DFT results

The (10-10) surface of ThNiAl in P-62m (12.0 Å film) was studied in HSE06, where its calculated band gap equals 0.00 eV.
a CoAl₃(0001) slab in P6₃/mmc (15.0 Å thick film) was studied in HSE06, where its calculated band gap equals 0.00 eV.
Rb₂KAs in Cmcm was studied in r2SCAN, where its calculated band gap equals 0.31 eV.
Within optB88-vdW, Fe2Ni7 in P-31m is found to have a calculated band gap of 0.00 eV.
Within r2SCAN+rVV10, a Mn₃Co(110) slab in Fm-3m (7.9 Å thick film) is found to have a calculated band gap of 0.00 eV.
a Sr₃BiS₄(100) slab in I4/mmm (15.0 Å thick film) was studied in r2SCAN, where its calculated band gap equals 0.00 eV.
a La₅Au(110) slab in P4/mmm (7.9 Å thick film) was studied in r2SCAN, where its calculated band gap equals 0.00 eV.
Within r2SCAN, the (100) surface of LuMn2Ge2 in I4/mmm (7.7 Å film) is found to have a calculated band gap of 0.00 eV.